| crystal | space group | system | functional | remark | change in total magnetic moment of the cell on adding one H atom [Bohr magnetons] |
|---|---|---|---|---|---|
| LaMg12 | I4/mmm | H_i | r²SCAN | - | 0.00 |
| PtSi64 | R-3m | interstitial H | r²SCAN | - | 0.00 |
| Mg5Ga2 | Ibam | interstitial H | r²SCAN | - | 0.00 |
| PrMg5 | P6/mmm | H_i | revTPSS | 4f moments left out | 0.00 |
| ScAu4 | I4/m | interstitial H | MS2 | - | 0.00 |